First-principles data

- bixbyite In₂O₃, Sn–vacancy complex (Sn_In–V_O), on the In site with 6 O neighbours at a mean 2.19 Å, net spin 0 μB at charge +3 and 1 μB at charge +2: HISS (remark: one charge is never the lowest (negative U); the pair isn't bound at some charges; from an extrapolated curve; such barriers missed their lab check, and real ones can be far lower) classical capture barrier from the configuration-coordinate curves (electron capture at charge +3) 0.00 eV, Marcus capture barrier (electron capture at charge +3) 0.00 eV
- second transition state in the aqueous cleavage of the Si-H bond of SiH(SiH3)(OH)-H (a cluster model of silicon) by OH⁻, 3 further explicit waters, etchant at 1 mol/L, associative path; at this point: Si-H breaks: B3LYP-D4/C-PCM Si-H distance (bond to the leaving group) 2.116 Å, magnitude of the imaginary frequency 262 cm-1
- GaN(0001) with 75 % Cl coverage relative to top-layer Ga, etch step *GaCl + HF(g) → *GaCl-F + H (on 1 N) (HF splitting its H-F bond), at a site where one Ga atom starts bonded to N at 1.94, N at 1.95, N at 1.97, Cl at 2.17 Å, 1.05 nm² cell: HSE06-D3(BJ)//r2SCAN+rVV10 (remark: not checked against measurements; the polar slab has an unscreened field) adsorption energy before reaction (negative if bound) -0.39 eV, reaction energy (from the separated reactants to the product) 0.54 eV
- surface reaction (CH₃)₂NNH₂_ads → CH₃N(CH₂)NH₂_ads + H_ads on Ru(0001) with 5.9 × 10¹⁴ cm⁻² of preadsorbed CH₃, 1.02 nm² cell: RPBE//rev-vdW-DF2 energy of the transition state less that on the clean surface, both relative to the gas 0.98 eV
- CH₂(ads) on CoSi₂(111) (Si-term., 5.4 CH₃/nm² preadsorbed), 1.12 nm² cell: RPBE//rev-vdW-DF2 (remark: the same calculation in rev-vdW-DF2 missed its lab check on clean surfaces; the surface itself rearranges) formation energy (against CH4(g) and H2(g)) 1.26 eV, change in adsorption energy from the clean surface (positive if weaker) 0.08 eV
- clean TiN(100) slab, band of the N-Hf stretch of Hf bonded to three Cl and N (mixed with the Ti-N stretch of N bonded to Hf and five Ti; one mode per cell) at the reacting site after the step HfCl4 → HfCl3* + Cl*, 1.2 nm² cell: DFT-PBEsol (remark: such values missed their lab check in r2SCAN+rVV10; the product may have lower forms) harmonic wavenumber 600 cm-1
- gaseous RuCl2(OH), name: dichloro(hydroxo)ruthenium: G0W0@ωB97X-D3(BJ)//ωB97X-D3(BJ) (remark: not checked against measurements; a ground state's spin is unsure) binding energy of occupied level 19 (counted from the highest, with levels of like energy grouped) 18.1 eV, binding energy of occupied level 20 (counted from the highest, with levels of like energy grouped) 24.8 eV, binding energy of occupied level 21 (counted from the highest, with levels of like energy grouped) 31.2 eV
- alpha-Al₂O₃ (space group R3̄c), Ta interstitial, net spin 1 μB at charge +2 and 2 μB at charge +1: HISS (remark: one charge is never the lowest (negative U); such values missed their lab check) vertical emission energy if radiative (electron capture at charge +2) 2.31 eV, vertical photoionization energy (electron release from charge +1) 4.63 eV, vertical emission energy if radiative (hole capture at charge +1) 4.82 eV, vertical photoionization energy (hole release from charge +2) 7.14 eV
- diamond(111), with one H on each top C atom, ordered monolayer of the alkyne C6H10 (C-H* + R-C≡CH → C-CH=CHR*, R = butyl), 4.56 molecules per nm², 1 per cell: r2SCAN+rVV10 on rev-vdW-DF2 geometries (remark: this kind of calculation missed its lab check; such changes were mostly too negative) change in work function on coating (the step in the vacuum level, with no band bending) -0.45 eV
- bare WC(0001), ending in W, ordered monolayer of the phosphonic acid C6H7O3P (R-PO(OH)2 → RPO3H* + ½ H2, R = phenyl), 3.42 molecules per nm², 1 per cell: rev-vdW-DF2 mean number of bonds to the surface 3 per molecule, mean bond length from the molecule's O to the surface's W 2.25 Å
- (Sr, W) co-doped monoclinic HfO₂ (P21/c) with 3.12% Sr and 3.12% W on the cation sites, stress-free, one quasi-random Hf30SrWO64 cell: DFT-HSE06 mean static permittivity (at fixed strain) 17.9, lowest principal static permittivity (at fixed strain) 14.8, middle principal static permittivity (at fixed strain) 18.6, highest principal static permittivity (at fixed strain) 20.4
- rutile SnO₂ (space group P4₂/mnm), Re substituting for Sn, in its lowest form at each charge: DFT-HSE06 (remark: not checked against measurements) transition level above valence band (+1/0) 2.50 eV, pressure coefficient of the transition level's height above the valence band (+1/0) 14 meV/GPa, pressure coefficient of the transition level's depth below the conduction band (+1/0) 41 meV/GPa
- aqueous-phase reaction of NH₂O⁻ with Si(SiH₃)₂F-SiH₃ (Si cluster model) that breaks the Si-Si bond, 3 further explicit waters, etchant at 1 mol/L, associative path: LC-ωPBE-D3(BJ)/SMD//B3LYP-D4 (remark: this method missed its lab check; the change with temperature is unreliable; rough, as its top isn't a saddle) log10 of the Eyring rate per bond in s⁻¹ (80 °C, 1 mol/L of etchant) -0.1
- monoclinic As₂Te₃, Pt interstitial: DFT-HSE06 distance from the Pt atom to its nearest neighbour, As (charge +3) 2.46 Å, distance from the Pt atom to its nearest neighbour, As (charge 0) 2.47 Å
- ordered ZnSe₀.₂₅S₀.₇₅ (space group P4̄3m), Er substituting for Zn, an ordered alloy, with the pure elements as reservoirs: DFT-HSE06 (remark: the guest's 4f shell is frozen; not checked against measurements) formation energy with Fermi level in mid gap -1.71 eV, most stable charge with Fermi level in mid gap 1 e, formation energy with Fermi level at valence band top (charge +1) -3.23 eV
- SiCl₂N(CH₃)₂* → SiClN(CH₃)₂* + Cl* on the Sc/Si-terminated ScSi(010) surface (lattice constants c < a < b): harmonic transition-state theory on r2SCAN+rVV10//rev-vdW-DF2 (remark: the same calculation in rev-vdW-DF2 missed its lab check on barriers; the saddle has no imaginary mode on a rigid slab) log10 of the forward rate constant in s⁻¹ (200 °C) 12.3, log10 of the forward rate constant in s⁻¹ (300 °C) 12.3, log10 of the forward rate constant in s⁻¹ (400 °C) 12.3, log10 of the backward rate constant in s⁻¹ (300 °C, per site at unit coverages) 6.5